DFT results

## Sr2OTe [Cmcm], (110) surface, 4.1 Å film
GGA-PBEsol results
calculated minimum vertical band gap: 1.795 eV

## Ga5AlAsSb5 [Pm], Sn substituting for Ga (site 5 of 5), 1 in 20
SCAN+rVV10 results
calculated E_LUMO − E_HOMO: 0.000 eV

## PtSn3S8 [P2/m], 2D sheet, 2 layers
MS-PBEl results
calculated minimum vertical band gap: 2.030 eV

## Sn2Mg6Ba [P4/mmm], neutral tin on the magnesium site (Sn_Mg) (14-fold site), 36-atom cell, from the pure elements
rev-vdW-DF2 results
remark: doubtful: it includes the strain energy of another functional's geometry
formation energy: -0.21 eV